Simulation summary

Task: estimate the RPBE//r²SCAN+rVV10 result for the reaction Ga(CH3)2* → GaCH3* + CH3(g) (desorption of a radical) at a surface P atom on GaP (110) surface, otherwise clean (lateral cell area of 1.25 nm²) (remark: not checked against measurements).
Answer: desorption energy 1.96 eV